Relaxed structures from a DFT study of these cases:
- F on N's site with added H near the interface of Si3N4 on the polar faces of GaN
- F on N's site near the interface of Si3N4 on the polar faces of GaN

They can include metastable forms and reference structures, such as a clean host or a free molecule. Learned potentials proposed many of the starting structures, and made any amorphous part.

A periodic cell (FGa75H21N145Si50), relaxed in r2SCAN:
292
Lattice="11.4786 0 0 -0.4415 11.4701 0 -0.2932 -0.2245 23.9293" pbc="T T T"
H 7.271 10.28 0.025
N 10.163 1.22 0.446
N 0.034 6.623 0.548
N 9.185 4.397 0.687
N 1.686 0.419 0.844
N 6.995 1.951 0.793
N 3.838 2.704 0.84
N 0.764 3.558 0.838
N 6.132 4.972 0.768
N 2.168 8.848 0.843
N 10.541 9.625 0.792
N 4.304 11.08 0.783
N 3.056 5.77 0.866
N 8.306 7.347 0.931
N 5.267 8.071 0.896
N 7.425 10.391 1.016
Ga 8.74 2.485 1.249
Ga 9.237 10.96 1.331
Ga 6.534 0.258 1.448
Ga 0.406 1.669 1.361
Ga 5.694 3.157 1.404
Ga 10.954 4.868 1.422
Ga 4.751 6.256 1.416
Ga 1.783 7.02 1.376
Ga 10.136 7.83 1.358
Ga 0.841 10.172 1.4
Ga 3.373 0.89 1.456
Ga 2.585 4.078 1.467
Ga 7.847 5.551 1.463
Ga 3.92 9.328 1.5
Ga 7.001 8.603 1.567
N 0.359 1.728 3.339
N 8.801 2.483 3.262
N 10.974 4.824 3.34
N 10.106 7.833 3.318
N 9.224 10.916 3.312
N 6.539 0.175 3.404
N 3.475 0.931 3.406
N 5.655 3.24 3.361
N 2.572 3.992 3.407
N 7.877 5.534 3.381
N 4.813 6.31 3.385
N 1.689 7.078 3.362
N 3.913 9.349 3.42
N 0.812 10.108 3.375
N 7.005 8.597 3.469
Ga 1.682 0.436 3.994
Ga 10.096 1.218 3.995
Ga 7.016 1.978 3.954
Ga 3.901 2.72 4.023
Ga 0.806 3.497 3.999
Ga 9.218 4.247 3.969
Ga 6.096 5.013 4.006
Ga 3.024 5.797 3.988
Ga -0.056 6.594 4.034
Ga 8.354 7.32 4.026
Ga 2.125 8.849 4.032
Ga 10.531 9.624 4.001
Ga 7.459 10.405 4.026
Ga 5.237 8.071 4.072
Ga 4.348 11.143 4.059
N 7.011 1.964 5.922
N 9.231 4.242 5.911
N 6.098 5.009 5.938
N 1.687 0.438 5.966
N 10.1 1.195 5.958
N 3.898 2.725 5.971
N 0.814 3.496 5.954
N 3.019 5.796 5.952
N -0.075 6.578 5.984
N 8.342 7.315 5.962
N 5.242 8.083 6.01
N 2.136 8.862 5.981
N 10.526 9.611 5.969
N 7.459 10.38 5.984
N 4.346 11.144 6.002
Ga 7.88 5.509 6.521
Ga 6.565 0.187 6.601
Ga 3.448 0.95 6.619
Ga 0.383 1.717 6.625
Ga 8.768 2.468 6.574
Ga 5.673 3.221 6.576
Ga 2.581 4.011 6.598
Ga 10.984 4.776 6.588
Ga 4.786 6.285 6.598
Ga 1.709 7.075 6.604
Ga 7.025 8.585 6.631
Ga 3.903 9.356 6.621
Ga 0.809 10.132 6.632
Ga 9.221 10.888 6.629
Ga 10.072 7.848 6.666
N 7.862 5.448 8.416
N 8.769 2.454 8.522
N 5.657 3.2 8.522
N 11.005 4.787 8.541
N 4.792 6.28 8.546
N 1.715 7.085 8.549
N 6.556 0.171 8.561
N 3.449 0.954 8.573
N 0.397 1.722 8.599
N 2.585 4.014 8.558
N 10.042 7.862 8.639
N 7.036 8.568 8.592
N 3.903 9.347 8.564
N 0.818 10.136 8.606
N 9.224 10.887 8.596
Ga 9.217 4.258 9.093
Ga 6.119 4.977 9.131
Ga -0.063 6.602 9.147
Ga 5.25 8.069 9.145
Ga 10.097 1.212 9.198
Ga 6.998 1.966 9.172
Ga 3.899 2.74 9.212
Ga 0.841 3.513 9.238
Ga 3.021 5.796 9.198
Ga 2.143 8.855 9.229
Ga 7.452 10.374 9.202
Ga 4.326 11.137 9.176
Ga 1.715 0.441 9.284
Ga 8.267 7.162 9.306
Ga 10.548 9.658 9.308
N 9.236 4.321 11.012
N 10.083 1.267 11.135
N 6.996 2.004 11.14
N 6.124 4.965 11.078
N 3.04 5.816 11.147
N -0.022 6.671 11.076
N 5.258 8.07 11.091
N 4.283 11.118 11.118
N 3.908 2.78 11.168
N 0.845 3.56 11.235
N 2.165 8.853 11.194
N 7.408 10.512 11.171
N 1.767 0.499 11.268
F 8.674 8.356 11.287
N 10.692 9.882 11.36
Ga 7.904 5.735 11.459
Ga 10.964 4.89 11.638
Ga 6.463 0.242 11.718
Ga 8.781 2.585 11.679
Ga 4.845 6.247 11.703
Ga 0.364 1.748 11.849
Ga 5.677 3.248 11.773
Ga 1.74 7.054 11.831
Ga 6.867 8.799 11.801
Ga 3.934 9.312 11.759
Ga 3.523 1.013 11.863
Ga 2.619 4.068 11.922
Ga 10.451 8.078 11.889
Ga 9.149 11.043 11.884
Ga 1.031 10.206 12.029
H 0.222 1.542 13.386
N 6.105 -0.003 13.547
H 3.828 1.158 13.458
N 8.938 2.975 13.529
N 8.142 5.846 13.464
N 10.819 5.218 13.569
N 5.033 6.1 13.605
N 6.989 8.298 13.599
N 10.064 7.861 13.691
N 2.955 4.285 13.802
N 1.428 7.147 13.751
N 4.079 8.69 13.753
N 9.027 0.016 13.935
N 5.581 3.144 13.864
H -0.005 4.537 13.986
Si 9.146 4.615 14.002
N 1.605 9.847 13.974
H 6.555 3.385 14.085
Si 8.432 7.437 14.108
H 4.293 9.625 14.138
Si 5.501 7.603 14.207
Si -0.178 6.824 14.301
H 0.444 2.674 14.444
Si 4.564 4.649 14.358
Si 2.406 8.358 14.494
H 9.327 10.998 14.491
Si 5.572 1.332 14.562
Si 6.962 11.198 14.624
Si 8.824 1.745 14.698
N 0.548 3.414 15.145
N 7.246 1.392 15.27
Si 2.175 3.907 15.268
Si 0.898 10.615 15.259
N 1.515 0.822 15.509
N 9.194 4.38 15.683
N 10.669 10.659 15.674
N 3.37 2.738 15.848
N 8.474 7.844 15.835
N 4.651 0.453 15.905
N 10.084 1.861 15.9
N 5.699 7.649 15.912
N 6.595 10.177 15.921
N -0.371 6.78 16.034
Si 10.59 3.491 16.142
N 4.714 4.831 16.09
N 2.811 8.046 16.179
Si -0.114 0.824 16.28
Si 3.019 1.178 16.284
H 9.022 5.155 16.309
N 1.955 5.25 16.407
Si 7.05 8.588 16.434
Si 9.807 7.581 16.894
Si 4.382 7.928 16.913
N 1.288 10.034 16.898
Si 5.274 10.863 16.918
Si 4.542 3.338 16.982
H 6.422 2.053 17.06
Si 3.453 5.389 17.207
Si 0.503 5.74 17.168
Si -0.369 10.207 17.295
N 4.253 9.578 17.537
N 11.046 4.21 17.599
Si 2.511 9.171 17.606
N 5.698 2.354 17.719
H 6.808 6.045 17.836
N 2.595 1.349 17.931
N 10.303 8.917 17.933
N -0.154 0.325 17.999
N 9.394 6.437 18.088
N 4.07 6.693 18.105
N 7.096 8.763 18.148
N 6.859 0.117 18.172
N 3.501 3.997 18.201
H 2.049 0.608 18.344
H 8.737 2.128 18.65
N 0.606 6.739 18.599
Si 7.924 5.988 18.792
Si 2.674 2.727 18.94
Si 7.377 10.356 18.88
Si 10.052 3.878 19.047
N 9.633 2.199 19.126
Si 5.918 1.269 19.152
N 8.349 4.421 19.331
N 2.109 8.844 19.337
Si 10.359 0.683 19.422
Si 10.563 6.504 19.375
N 8.982 10.666 19.504
Si 10.113 9.29 19.641
Si 6.506 8.121 19.718
Si 4.279 6.271 19.831
Si 1.606 7.262 19.949
N 4.98 -0.069 19.952
N 1.295 3.021 19.962
N 3.81 2.296 20.129
N 10.923 4.965 20.072
N 5.428 4.896 20.172
N 7.5 6.855 20.247
N 2.567 5.855 20.276
N 9.901 7.766 20.319
N 4.899 7.919 20.273
N 6.643 9.749 20.315
N 6.401 2.469 20.369
Si 7.115 4.034 20.438
N 2.144 0.313 20.508
Si 1.12 4.645 20.614
N -0.026 9.884 20.593
Si 1.72 10.058 20.585
Si 3.778 0.733 20.799
Si 4.896 3.361 20.761
Si 4.783 9.732 20.804
N 10.989 0.93 21.135
Si 1.131 1.591 21.054
H -0.387 10.696 21.11
Si 8.696 7.367 21.473
H 0.162 8.226 21.527
N 0.705 7.363 21.569
N 3.139 9.87 21.676
Si 7.261 10.089 21.918
N 8.364 0.279 22.148
N 7.365 4.296 22.176
N 0.771 4.822 22.323
N 8.206 8.741 22.322
N 4.519 3.629 22.419
N 9.548 6.02 22.365
N 5.532 10.14 22.404
H 7.565 0.817 22.508
N 4.079 0.93 22.476
Si 9.805 1.25 22.504
N 1.676 2.293 22.537
N 10.122 3.025 22.523
H 5.496 6.114 22.57
Si -0.161 6.232 22.656
Si 8.971 4.388 22.841
Si 5.788 4.716 22.948
Si 3.429 2.396 23.049
Si 0.381 3.344 23.046
Si 4.053 10.818 22.963
H 1.93 8.622 23.75
H 10.179 9.388 23.701
H 7.96 7.276 23.849
H 5.014 7.905 23.806

A periodic cell (FGa75H21N145Si50, charge +1, net moment 1 μB), relaxed in r2SCAN:
292
Lattice="11.4786 0 0 -0.4415 11.4701 0 -0.2932 -0.2245 23.9293" pbc="T T T"
H 7.252 10.295 0.029
N 10.164 1.232 0.448
N 0.037 6.63 0.55
N 9.188 4.405 0.691
N 1.69 0.433 0.847
N 6.998 1.966 0.803
N 3.843 2.714 0.843
N 0.767 3.566 0.841
N 6.137 4.982 0.769
N 2.172 8.858 0.834
N 10.543 9.635 0.789
N 4.307 11.091 0.785
N 3.062 5.777 0.871
N 8.309 7.356 0.935
N 5.271 8.08 0.9
N 7.423 10.403 1.018
Ga 8.744 2.499 1.249
Ga 9.237 10.973 1.317
Ga 6.533 0.273 1.446
Ga 0.407 1.68 1.359
Ga 5.695 3.172 1.407
Ga 10.956 4.875 1.42
Ga 4.757 6.263 1.413
Ga 1.789 7.031 1.365
Ga 10.139 7.84 1.351
Ga 0.846 10.183 1.385
Ga 3.377 0.902 1.454
Ga 2.587 4.086 1.464
Ga 7.851 5.561 1.463
Ga 3.922 9.339 1.493
Ga 7.004 8.615 1.566
N 0.359 1.743 3.34
N 8.801 2.504 3.272
N 10.972 4.834 3.343
N 10.11 7.848 3.32
N 9.225 10.938 3.302
N 6.538 0.196 3.404
N 3.478 0.948 3.407
N 5.657 3.26 3.37
N 2.573 4.004 3.41
N 7.88 5.551 3.389
N 4.819 6.319 3.388
N 1.697 7.092 3.355
N 3.914 9.365 3.415
N 0.819 10.124 3.364
N 7.008 8.613 3.474
Ga 1.685 0.452 3.983
Ga 10.096 1.238 3.99
Ga 7.017 1.997 3.954
Ga 3.903 2.735 4.023
Ga 0.807 3.51 3.995
Ga 9.217 4.265 3.976
Ga 6.103 5.029 4.013
Ga 3.028 5.808 3.978
Ga -0.046 6.602 4.013
Ga 8.356 7.335 4.019
Ga 2.126 8.864 4.019
Ga 10.536 9.65 3.973
Ga 7.461 10.431 4.005
Ga 5.231 8.084 4.056
Ga 4.348 11.159 4.053
N 7.011 1.988 5.93
N 9.222 4.271 5.934
N 3.025 5.807 5.949
N 10.534 9.651 5.942
N 1.69 0.46 5.962
N 10.097 1.223 5.961
N 3.902 2.744 5.976
N 0.811 3.513 5.956
N 6.114 5.031 5.961
N -0.059 6.583 5.967
N 8.347 7.344 5.978
N 5.229 8.098 5.998
N 2.134 8.878 5.973
N 7.459 10.417 5.966
N 4.347 11.161 6.001
Ga 7.883 5.536 6.537
Ga 6.562 0.213 6.595
Ga 3.449 0.968 6.615
Ga 0.384 1.734 6.621
Ga 8.766 2.49 6.582
Ga 5.673 3.239 6.583
Ga 2.579 4.025 6.595
Ga 10.985 4.789 6.589
Ga 4.785 6.299 6.594
Ga 1.72 7.088 6.59
Ga 10.12 7.882 6.586
Ga 7 8.634 6.563
Ga 3.896 9.377 6.608
Ga 0.816 10.157 6.616
Ga 9.221 10.914 6.611
N 8.76 2.497 8.539
N 5.665 3.232 8.536
N 10.993 4.798 8.55
N 7.875 5.546 8.499
N 4.791 6.291 8.548
N 1.721 7.095 8.539
N 7.001 8.629 8.54
N 6.553 0.194 8.564
N 3.451 0.968 8.573
N 0.392 1.734 8.599
N 2.579 4.023 8.558
N 10.11 7.906 8.564
N 3.898 9.361 8.554
N 0.822 10.154 8.595
N 9.219 10.911 8.583
Ga 8.331 7.335 8.97
Ga 9.214 4.291 9.131
Ga -0.045 6.603 9.132
Ga 5.228 8.081 9.131
Ga 10.091 1.235 9.197
Ga 6.993 1.983 9.184
Ga 3.896 2.751 9.211
Ga 0.837 3.519 9.242
Ga 6.111 5.005 9.157
Ga 3.014 5.801 9.194
Ga 2.139 8.866 9.22
Ga 7.45 10.413 9.194
Ga 4.322 11.147 9.174
Ga 1.714 0.454 9.279
Ga 10.557 9.699 9.288
F 8.605 8.02 10.931
N 10.068 1.257 11.137
N 9.195 4.344 11.053
N 6.079 4.933 11.102
N 3.011 5.805 11.143
N -0.049 6.654 11.06
N 5.248 8.049 11.074
N 4.282 11.102 11.115
N 6.992 1.975 11.155
N 3.878 2.755 11.167
N 0.822 3.55 11.24
N 2.149 8.843 11.184
N 7.429 10.438 11.172
N 1.736 0.466 11.261
N 10.623 9.832 11.343
Ga 6.468 0.196 11.724
Ga 8.773 2.566 11.701
Ga 10.951 4.881 11.66
Ga 7.799 5.57 11.703
Ga 4.799 6.242 11.71
Ga 5.639 3.19 11.789
Ga 1.713 7.051 11.824
Ga 10.376 8.031 11.841
Ga 6.879 8.725 11.773
Ga 3.923 9.299 11.755
Ga 3.497 0.98 11.869
Ga 0.356 1.732 11.855
Ga 2.6 4.055 11.929
Ga 9.138 11.036 11.903
Ga 0.996 10.172 12.029
H 3.772 1.116 13.449
H 0.216 1.52 13.389
N 6.113 -0.009 13.554
N 8.952 2.951 13.55
N 10.806 5.199 13.589
N 8.097 5.776 13.616
N 5.024 6.088 13.601
N 10.016 7.815 13.646
N 6.996 8.259 13.576
N 1.407 7.137 13.74
N 4.074 8.676 13.741
N 2.952 4.275 13.801
N 9.039 -0.007 13.94
N 5.578 3.121 13.869
H -0.006 4.524 14.005
N 1.591 9.826 13.963
H 6.552 3.369 14.083
Si 9.163 4.569 14.08
Si 8.413 7.407 14.147
H 4.284 9.61 14.131
Si 5.495 7.589 14.204
Si -0.195 6.815 14.295
Si 4.559 4.636 14.363
H 0.453 2.652 14.46
Si 2.397 8.341 14.491
H 9.338 10.972 14.498
Si 5.597 1.32 14.588
Si 6.97 11.181 14.63
Si 8.843 1.72 14.72
N 0.554 3.399 15.151
N 7.263 1.374 15.282
Si 2.179 3.899 15.273
Si 0.905 10.599 15.26
N 1.525 0.805 15.508
N 9.21 4.327 15.746
N 10.678 10.638 15.677
N 3.376 2.732 15.847
N 8.477 7.85 15.847
N 4.661 0.448 15.908
N 10.104 1.833 15.912
N 5.706 7.643 15.904
N 6.599 10.164 15.924
N -0.379 6.779 16.026
N 4.716 4.826 16.088
Si 10.62 3.457 16.18
N 2.816 8.036 16.168
Si -0.098 0.799 16.289
Si 3.025 1.172 16.286
H 9.041 5.109 16.367
N 1.958 5.25 16.399
Si 7.05 8.582 16.449
Si 9.809 7.577 16.907
Si 4.385 7.919 16.907
N 1.296 10.018 16.895
Si 5.279 10.856 16.927
Si 4.545 3.334 16.987
H 6.435 2.058 17.073
Si 3.454 5.386 17.207
Si 0.509 5.74 17.169
Si -0.357 10.189 17.302
N 4.258 9.567 17.531
N 11.079 4.202 17.619
Si 2.519 9.161 17.611
N 5.701 2.352 17.723
H 6.817 6.035 17.842
N 2.596 1.347 17.931
N 10.306 8.908 17.941
N -0.139 0.307 18.006
N 9.401 6.425 18.091
N 4.073 6.69 18.103
N 6.86 0.111 18.174
N 3.5 3.994 18.199
N 7.096 8.758 18.156
H 2.058 0.603 18.349
N 0.611 6.741 18.595
H 8.742 2.131 18.672
Si 7.931 5.98 18.802
Si 2.677 2.724 18.943
Si 7.38 10.353 18.887
N 9.651 2.196 19.122
Si 10.067 3.876 19.062
Si 5.918 1.266 19.158
N 8.362 4.416 19.342
N 2.115 8.843 19.339
Si 10.37 0.676 19.426
Si 10.572 6.503 19.38
N 8.986 10.664 19.506
Si 10.116 9.288 19.65
Si 6.51 8.116 19.727
Si 4.285 6.268 19.832
N 4.983 -0.075 19.954
N 1.304 3.02 19.969
Si 1.612 7.261 19.951
N 3.822 2.291 20.122
N 10.935 4.969 20.081
N 5.435 4.892 20.17
N 2.573 5.853 20.275
N 7.505 6.852 20.253
N 9.904 7.763 20.322
N 4.901 7.915 20.276
N 6.647 9.746 20.322
N 6.409 2.464 20.374
Si 7.123 4.028 20.444
N 2.148 0.313 20.511
Si 1.132 4.646 20.62
N -0.021 9.882 20.598
Si 1.724 10.058 20.589
Si 3.782 0.732 20.801
Si 4.903 3.359 20.761
Si 4.786 9.728 20.81
N 10.995 0.929 21.14
Si 1.136 1.591 21.06
H -0.382 10.695 21.116
Si 8.701 7.365 21.478
H 0.17 8.227 21.527
N 0.711 7.363 21.567
N 3.143 9.87 21.681
Si 7.266 10.089 21.923
N 8.369 0.28 22.15
N 7.369 4.297 22.181
N 0.781 4.825 22.328
N 8.212 8.74 22.328
N 4.523 3.632 22.419
N 9.553 6.022 22.369
N 5.536 10.14 22.41
H 7.566 0.822 22.492
N 4.084 0.934 22.477
Si 9.808 1.254 22.503
N 1.681 2.295 22.543
N 10.126 3.03 22.525
H 5.499 6.118 22.568
Si -0.156 6.234 22.655
Si 8.975 4.392 22.842
Si 5.792 4.72 22.947
Si 3.434 2.401 23.05
Si 0.386 3.348 23.047
Si 4.057 10.822 22.964
H 1.937 8.632 23.741
H 10.177 9.393 23.696
H 5.021 7.914 23.809
H 7.96 7.287 23.854

A periodic cell (FGa75H21N145Si50, charge +1, net moment 1 μB), relaxed in r2SCAN:
292
Lattice="11.4786 0 0 -0.4415 11.4701 0 -0.2932 -0.2245 23.9293" pbc="T T T"
H 7.238 10.296 0.025
N 10.157 1.233 0.444
N 0.03 6.631 0.548
N 9.181 4.406 0.689
N 1.683 0.435 0.842
N 6.99 1.968 0.799
N 3.836 2.716 0.841
N 0.759 3.567 0.839
N 6.129 4.983 0.767
N 2.165 8.859 0.828
N 10.536 9.636 0.783
N 4.3 11.094 0.783
N 3.054 5.778 0.867
N 8.302 7.357 0.932
N 5.263 8.081 0.895
N 7.414 10.404 1.014
Ga 8.736 2.5 1.246
Ga 10.132 7.841 1.347
Ga 9.229 10.974 1.31
Ga 6.525 0.275 1.443
Ga 0.399 1.681 1.356
Ga 5.688 3.173 1.404
Ga 10.949 4.876 1.417
Ga 4.75 6.264 1.409
Ga 1.782 7.032 1.361
Ga 0.839 10.184 1.379
Ga 3.37 0.903 1.452
Ga 2.58 4.087 1.462
Ga 7.843 5.561 1.46
Ga 3.914 9.341 1.488
Ga 6.996 8.616 1.561
N 0.353 1.744 3.337
N 8.793 2.506 3.269
N 10.966 4.834 3.34
N 10.103 7.849 3.316
N 9.217 10.94 3.295
N 6.53 0.199 3.399
N 3.471 0.95 3.404
N 5.65 3.262 3.368
N 2.567 4.005 3.408
N 7.873 5.551 3.386
N 4.812 6.32 3.383
N 1.691 7.093 3.351
N 3.906 9.367 3.409
N 0.813 10.126 3.358
N 7.001 8.614 3.47
Ga 1.679 0.453 3.979
Ga 10.089 1.239 3.985
Ga 7.01 1.999 3.951
Ga 3.897 2.736 4.021
Ga 0.8 3.511 3.993
Ga 9.211 4.266 3.974
Ga 6.095 5.03 4.01
Ga 3.021 5.809 3.975
Ga -0.051 6.602 4.008
Ga 8.35 7.337 4.014
Ga 5.222 8.086 4.049
Ga 2.119 8.865 4.014
Ga 10.529 9.653 3.964
Ga 7.454 10.434 3.996
Ga 4.341 11.16 4.049
N 7.005 1.99 5.928
N 9.217 4.271 5.932
N 3.02 5.808 5.946
N 10.528 9.655 5.931
N 1.684 0.461 5.958
N 10.091 1.225 5.954
N 3.897 2.745 5.976
N 0.805 3.514 5.955
N 6.107 5.032 5.958
N -0.063 6.581 5.962
N 8.341 7.345 5.976
N 5.219 8.099 5.989
N 2.127 8.879 5.968
N 7.451 10.422 5.956
N 4.339 11.163 5.997
Ga 7.877 5.534 6.532
Ga 6.989 8.64 6.547
Ga 6.553 0.215 6.591
Ga 3.442 0.968 6.613
Ga 0.377 1.734 6.617
Ga 8.76 2.488 6.579
Ga 5.667 3.241 6.582
Ga 2.574 4.026 6.592
Ga 10.979 4.789 6.588
Ga 4.779 6.303 6.591
Ga 1.716 7.089 6.587
Ga 10.122 7.886 6.571
Ga 3.889 9.378 6.606
Ga 0.81 10.157 6.611
Ga 9.213 10.916 6.601
N 8.756 2.495 8.537
N 5.663 3.238 8.539
N 7.875 5.552 8.493
N 4.788 6.296 8.545
N 1.719 7.094 8.535
N 10.117 7.91 8.547
N 6.99 8.636 8.525
N 6.543 0.198 8.558
N 3.442 0.97 8.572
N 0.385 1.731 8.595
N 2.574 4.024 8.556
N 10.988 4.796 8.551
N 3.891 9.363 8.55
N 0.815 10.151 8.59
N 9.21 10.911 8.568
Ga 8.333 7.353 8.91
Ga 9.208 4.288 9.126
Ga 6.114 5.015 9.135
Ga -0.043 6.6 9.136
Ga 5.22 8.087 9.145
Ga 10.087 1.228 9.192
Ga 6.988 1.981 9.184
Ga 3.891 2.752 9.208
Ga 0.834 3.514 9.238
Ga 3.013 5.801 9.194
Ga 2.134 8.865 9.221
Ga 7.442 10.416 9.193
Ga 4.314 11.148 9.173
Ga 1.705 0.449 9.275
Ga 10.545 9.695 9.269
F 8.764 6.952 10.849
N 10.073 1.226 11.136
N 9.206 4.295 11.057
N 6.122 4.983 11.094
N 3.023 5.796 11.142
N -0.011 6.629 11.064
N 5.223 8.062 11.081
N 4.267 11.106 11.112
N 6.988 1.978 11.157
N 3.885 2.76 11.166
N 0.828 3.53 11.239
N 2.142 8.838 11.184
N 7.414 10.446 11.157
N 1.717 0.44 11.259
N 10.563 9.768 11.311
Ga 6.454 0.185 11.724
Ga 8.783 2.523 11.708
Ga 10.968 4.863 11.658
Ga 4.798 6.267 11.712
Ga 6.963 8.647 11.716
Ga 5.642 3.201 11.782
Ga 7.82 5.415 11.784
Ga 1.724 7.045 11.828
Ga 10.313 7.961 11.806
Ga 3.921 9.304 11.762
Ga 3.482 0.974 11.867
Ga 0.352 1.715 11.856
Ga 2.602 4.053 11.93
Ga 9.114 11.004 11.889
Ga 0.966 10.137 12.023
H 3.735 1.119 13.444
H 0.209 1.521 13.392
N 6.096 -0.003 13.554
N 8.945 2.951 13.555
N 10.808 5.194 13.589
N 8.109 5.779 13.612
N 5.028 6.093 13.6
N 10.008 7.81 13.636
N 6.977 8.281 13.597
N 1.407 7.13 13.743
N 4.059 8.681 13.749
N 2.947 4.28 13.801
N 9.025 -0.01 13.938
N 5.573 3.13 13.864
H -0.002 4.523 14.009
N 1.568 9.818 13.961
H 6.546 3.373 14.089
Si 9.175 4.566 14.093
Si 8.399 7.432 14.143
H 4.268 9.614 14.139
Si 5.486 7.603 14.207
Si -0.199 6.817 14.29
Si 4.553 4.645 14.362
H 0.449 2.649 14.464
Si 2.386 8.34 14.495
H 9.323 10.966 14.495
Si 5.593 1.324 14.592
Si 6.956 11.173 14.624
Si 8.834 1.713 14.723
N 0.549 3.398 15.154
N 7.254 1.372 15.282
Si 2.175 3.901 15.274
Si 0.891 10.598 15.258
N 1.516 0.804 15.508
N 10.666 10.639 15.679
N 3.37 2.732 15.845
N 9.206 4.33 15.755
N 8.47 7.852 15.848
N 4.652 0.45 15.908
N 10.096 1.833 15.913
N 5.692 7.641 15.911
N 6.586 10.166 15.926
N -0.387 6.781 16.023
N 4.708 4.827 16.089
Si 10.616 3.454 16.185
N 2.804 8.037 16.174
Si -0.106 0.798 16.291
Si 3.016 1.172 16.285
H 9.047 5.114 16.375
N 1.952 5.252 16.398
Si 7.038 8.582 16.447
Si 9.802 7.579 16.906
Si 4.374 7.921 16.912
N 1.286 10.02 16.895
Si 5.27 10.857 16.928
Si 4.537 3.335 16.986
H 6.428 2.06 17.074
Si 3.446 5.388 17.208
Si 0.503 5.743 17.168
Si -0.367 10.19 17.303
N 4.246 9.571 17.534
N 11.075 4.203 17.622
Si 2.508 9.164 17.612
N 5.694 2.354 17.723
H 6.81 6.036 17.841
N 2.586 1.348 17.929
N 10.298 8.909 17.942
N -0.146 0.309 18.007
N 9.394 6.425 18.089
N 4.063 6.691 18.106
N 6.852 0.113 18.174
N 3.492 3.995 18.198
N 7.088 8.759 18.155
H 2.046 0.606 18.347
N 0.604 6.743 18.594
H 8.731 2.133 18.678
Si 7.924 5.982 18.801
Si 2.669 2.725 18.942
Si 7.372 10.354 18.886
N 9.644 2.197 19.122
Si 10.06 3.877 19.063
Si 5.91 1.267 19.158
N 8.355 4.417 19.341
N 2.105 8.845 19.34
Si 10.361 0.677 19.426
Si 10.564 6.505 19.378
N 8.978 10.665 19.506
Si 6.502 8.117 19.726
Si 10.108 9.289 19.65
Si 4.277 6.269 19.833
N 4.975 -0.074 19.954
N 1.296 3.022 19.969
Si 1.604 7.263 19.951
N 3.815 2.292 20.12
N 10.928 4.971 20.082
N 5.427 4.894 20.17
N 2.564 5.854 20.276
N 7.497 6.853 20.252
N 9.896 7.764 20.321
N 4.893 7.917 20.276
N 6.639 9.747 20.321
N 6.401 2.465 20.374
Si 7.115 4.029 20.443
N 2.14 0.315 20.51
Si 1.125 4.648 20.62
N -0.03 9.883 20.601
Si 1.716 10.06 20.589
Si 3.774 0.733 20.799
Si 4.895 3.36 20.76
Si 4.779 9.729 20.809
N 10.987 0.93 21.139
Si 1.128 1.592 21.059
H -0.391 10.696 21.118
Si 8.692 7.367 21.477
H 0.162 8.229 21.526
N 0.703 7.365 21.567
N 3.135 9.872 21.681
Si 7.259 10.09 21.922
N 8.361 0.282 22.147
N 7.362 4.298 22.179
N 0.773 4.827 22.328
N 8.204 8.742 22.326
N 4.515 3.634 22.417
N 9.545 6.023 22.368
N 5.528 10.142 22.409
H 7.558 0.825 22.488
N 4.076 0.936 22.475
Si 9.8 1.256 22.501
N 1.673 2.297 22.541
N 10.118 3.031 22.523
H 5.492 6.12 22.566
Si -0.164 6.235 22.653
Si 8.967 4.394 22.84
Si 5.784 4.722 22.945
Si 3.426 2.403 23.048
Si 0.378 3.349 23.046
Si 4.049 10.825 22.962
H 1.93 8.632 23.735
H 10.169 9.393 23.691
H 5.012 7.914 23.805
H 7.953 7.287 23.851
